Calculated properties

| formula | space group | functional | result |
|---|---|---|---|
| Sc$_{4}$Ni$_{5}$Al | P4/mmm | r2SCAN | color coordinate L* 69; CIELAB a* 3; b* (CIELAB color) 1; chroma (C*$_{ab}$) 4 |
| KHf$_{2}$Te$_{4}$ | C2/m | r2SCAN+rVV10 | reflectance at a wavelength of 450 nm 18 %; reflectance at a wavelength of 550 nm 27 %; reflectance at a wavelength of 633 nm 34 %; reflectance at a wavelength of 650 nm 36 % |
| AgZnAl$_{14}$ | Amm2 | r2SCAN | interband imaginary permittivity ε″ at 3 eV 6.9; interband imaginary permittivity ε″ at 5 eV 1.5 |
| KSbClF$_{3}$ | Pbca | HSE06 | calculated minimum direct band gap 5.86 eV; calculated energy gap including spin-orbit interaction 5.73 eV; calculated E$_{g}$^dir (with SOC) 5.76 eV |
| C$_{10}$H$_{18}$Cl$_{2}$N$_{2}$O$_{4}$Zn | C2/c | HSE06 | calculated minimum direct band gap 6.86 eV; calculated energy gap including spin-orbit interaction 6.74 eV |
| Ca$_{3}$SiO | Imma | r2SCAN shifted to the HSE06 gap | long-wavelength refractive index 3.55; high-frequency dielectric constant 12.6; refractive index at 589 nm 3.29; static electronic birefringence 0.015; Δn at 589 nm 0.034; threshold energy for direct absorption of 1 per micrometer 0.60 eV |
| Ta6V5Ru | Immm | r2SCAN | magnetization M 0.02 μB per atom |
| KAs$_{2}$F$_{7}$ | P2$_{1}$/c | r2SCAN+rVV10 | mean atoms-in-molecules (AIM) charge on K 0.91 e; mean atoms-in-molecules (AIM) charge on As 2.08 e; mean atoms-in-molecules (AIM) charge on F -0.72 e |
| V$_{2}$Se$_{9}$ | C2/c | r2SCAN+rVV10 | elastic shear modulus 8.3 GPa; Young's modulus E 21.9 GPa; Poisson's coefficient ν 0.32; density ρ 4.98 g/cm³; inverse volume compressibility 17.6 GPa; universal anisotropy index (5G_V/G$_{R}$ + K$_{V}$/K$_{R}$ − 6) 8.2 |
| TlRuO$_{4}$Cl | C2/m | r2SCAN+rVV10 | EFG tensor eigenvalue V$_{zz}$ for Tl -26.7 ×10²¹ V/m²; EFG asymmetry (Tl) 0.55; EFG tensor eigenvalue V$_{zz}$ for Ru -14.7 ×10²¹ V/m²; EFG asymmetry (Ru) 0.61; absolute value of the nuclear quadrupole coupling constant of ruthenium 163 MHz; highest ν$_{NQR}$(Ru) 46.1 MHz |
| BaMoF$_{5}$ | C2/c | r2SCAN+U | average volume of barium atoms by Bader partitioning 25.4 Å³; average volume of molybdenum atoms by Bader partitioning 13.3 Å³; average volume of fluorine atoms by Bader partitioning 17.2 Å³ |
| ScIn(AsO$_{4}$)$_{2}$ | I$\bar{4}$m2 | r2SCAN | electron effective mass 0.38 mₑ |
| TiNbNi$_{2}$ | P4/mmm | r2SCAN | color coordinate L* 74; CIELAB a* 5; b* (CIELAB color) -2; chroma (C*$_{ab}$) 6 |
| La2CoGaO6 | R-3 | r2SCAN+U | n(Ga 4s) per atom summed over filled states 0.4; occupied Ga 4s band center relative to the valence band maximum -6.39 eV; n(Ga 4p) per atom summed over filled states 0.7; occupied Ga 4p band center relative to the valence band maximum -4.09 eV; n(O 2p) per atom summed over filled states 4.9; occupied O 2p band center relative to the valence band maximum -2.27 eV |
| CsHB$_{2}$P$_{2}$O$_{9}$ | P2$_{1}$/c | HSE06 | calculated minimum direct band gap 7.90 eV; calculated energy gap including spin-orbit interaction 7.90 eV |
| NiV$_{3}$S$_{6}$ | P$\bar{1}$ | HSE06 | calculated bandgap 0.29 eV |